First-principles data

[OFR2] tetragonal Ca₂MgF₆ in #139: volume per atom = 12.0 Å^3/atom